Task: estimate the HSE06 result for the H_i–V_Ga complex in wurtzite gallium nitride (P63mc, hexagonal) (charge -1, spin 1/2, about C1 symmetry, nucleus: N with 4 Ga at 1.95 to 1.96 Å, 2.98 Å from the atom with the most spin, the lower in isotropic coupling's size of 2 such).
Answer: ¹⁴N A-tensor eigenvalue of smallest magnitude 2.48 MHz, intermediate-magnitude principal value of the ¹⁴N hyperfine tensor 2.49 MHz, largest-magnitude principal value of the ¹⁴N hyperfine tensor 8.33 MHz and part of the ¹⁴N hyperfine constant a_iso due to core-electron spin polarization -1.82 MHz